Computed values

## MnCo₂Sn₃ (Cmmm, no. 65)
DFT-PBEsol results
current-weighted electron mean free path at 300 K: 5.5 nm
absolute value of the transport spin polarization: 0.0 %

## CrCoPt₂ (P4/mmm, no. 123)
DFT-PBEsol results
current-weighted electron mean free path at 300 K: 60 nm
current polarization (j_maj − j_min)/(j_maj + j_min): -30 %

## PuTe₂ (P4/nmm, no. 129)
DFT-PBEsol results
current-weighted electron mean free path at 300 K: 8.0 nm
current polarization (j_maj − j_min)/(j_maj + j_min): -78 %

## antiperovskite Fe3RhN (Pm-3m)
DFT-PBEsol results
current-weighted electron mean free path at 300 K: 2.9 nm
current polarization (j_maj − j_min)/(j_maj + j_min): 39 %

## Fe8Ir (I4/mmm)
DFT-PBEsol results
current-weighted electron mean free path at 300 K: 7.5 nm
current polarization (j_maj − j_min)/(j_maj + j_min): 30 %

## YMn6Sn6 (P6/mmm)
DFT-PBEsol results
current-weighted electron mean free path at 300 K: 18 nm
current polarization (j_maj − j_min)/(j_maj + j_min): 60 %

## MnPt₂ (I4₁/amd, no. 141)
DFT-PBEsol results
current-weighted electron mean free path at 300 K: 13 nm
absolute value of the transport spin polarization: 0.0 %

## Mn5Ga2Si (I4/mmm)
DFT-PBEsol results
current-weighted electron mean free path at 300 K: 8.5 nm
current polarization (j_maj − j_min)/(j_maj + j_min): 37 %

## GdPd₂Si₂ (I4/mmm, no. 139)
DFT-PBEsol results
current-weighted electron mean free path at 300 K: 7.0 nm
absolute value of the transport spin polarization: 0.0 %

## VAu₄ (I4/m, no. 87)
DFT-PBEsol results
current-weighted electron mean free path at 300 K: 4.5 nm
absolute value of the transport spin polarization: 0.0 %

## L10 CoNi (P4/mmm, no. 123)
DFT-PBEsol results
current-weighted electron mean free path at 300 K: 69 nm
current polarization (j_maj − j_min)/(j_maj + j_min): 86 %

## MnIrZn₂ (I4/mmm, no. 139)
DFT-PBEsol results
current-weighted electron mean free path at 300 K: 15 nm
current polarization (j_maj − j_min)/(j_maj + j_min): 69 %

## Co₅Pt₄ (I4/mmm, no. 139)
DFT-PBEsol results
current-weighted electron mean free path at 300 K: 28 nm
current polarization (j_maj − j_min)/(j_maj + j_min): 89 %

## EuCu₄P₃ (P4/mmm, no. 123)
DFT-PBEsol results
current-weighted electron mean free path at 300 K: 14 nm
current polarization (j_maj − j_min)/(j_maj + j_min): 46 %

## MnIr5 (P2/m)
DFT-PBEsol results
current-weighted electron mean free path at 300 K: 6.1 nm
absolute value of the transport spin polarization: 0.0 %

## Ni3Cu (P4/mmm)
DFT-PBEsol results
current-weighted electron mean free path at 300 K: 17 nm
absolute value of the transport spin polarization: 0.0 %

## Ni₂Pd (I4/mmm, no. 139)
DFT-PBEsol results
current-weighted electron mean free path at 300 K: 50 nm
current polarization (j_maj − j_min)/(j_maj + j_min): 78 %

## Co4Pt5 (I4/mmm)
DFT-PBEsol results
current-weighted electron mean free path at 300 K: 22 nm
current polarization (j_maj − j_min)/(j_maj + j_min): 85 %

## Co₂FeSi (P4/mmm, no. 123)
DFT-PBEsol results
current-weighted electron mean free path at 300 K: 11 nm
current polarization (j_maj − j_min)/(j_maj + j_min): 64 %

## Ni3Pt4Al (I4/mmm)
DFT-PBEsol results
current-weighted electron mean free path at 300 K: 11 nm
current polarization (j_maj − j_min)/(j_maj + j_min): 40 %

## MgCo (Fd3̄m, no. 227)
DFT-PBEsol results
current-weighted electron mean free path at 300 K: 15 nm
current polarization (j_maj − j_min)/(j_maj + j_min): 91 %

## FeCo₂Ge₂ (Pmma, no. 51)
DFT-PBEsol results
current-weighted electron mean free path at 300 K: 5.2 nm
current polarization (j_maj − j_min)/(j_maj + j_min): 35 %

## L12 CoPt₃
DFT-PBEsol results
current-weighted electron mean free path at 300 K: 12 nm
current polarization (j_maj − j_min)/(j_maj + j_min): 31 %

## Co4Pt3 (I4/mmm)
DFT-PBEsol results
current-weighted electron mean free path at 300 K: 29 nm
current polarization (j_maj − j_min)/(j_maj + j_min): 86 %

## Ni (Fm-3m)
DFT-PBEsol results
current-weighted electron mean free path at 300 K: 71 nm
current polarization (j_maj − j_min)/(j_maj + j_min): 74 %

## gamma′-Co₄N
DFT-PBEsol results
current-weighted electron mean free path at 300 K: 5.6 nm
current polarization (j_maj − j_min)/(j_maj + j_min): 43 %

## VFe₂Ni (P4/mmm, no. 123)
DFT-PBEsol results
current-weighted electron mean free path at 300 K: 10 nm
current polarization (j_maj − j_min)/(j_maj + j_min): -4 %

## UPd5Al2 (I4/mmm)
DFT-PBEsol results
current-weighted electron mean free path at 300 K: 16 nm
current polarization (j_maj − j_min)/(j_maj + j_min): -67 %

## cubic perovskite SrCoO₃ (Pm3̄m, no. 221)
DFT-PBEsol results
current-weighted electron mean free path at 300 K: 8.3 nm
current polarization (j_maj − j_min)/(j_maj + j_min): 47 %

## MnRh4In3 (P4/mmm)
DFT-PBEsol results
current-weighted electron mean free path at 300 K: 36 nm
current polarization (j_maj − j_min)/(j_maj + j_min): 7 %

## ZnGaCr₄S₈ (F4̄3m, no. 216)
DFT-PBEsol results
current-weighted electron mean free path at 300 K: 7.4 nm
current polarization (j_maj − j_min)/(j_maj + j_min): -100 %

## GdRu₂B₂ (Fddd, no. 70)
DFT-PBEsol results
current-weighted electron mean free path at 300 K: 5.5 nm
current polarization (j_maj − j_min)/(j_maj + j_min): -26 %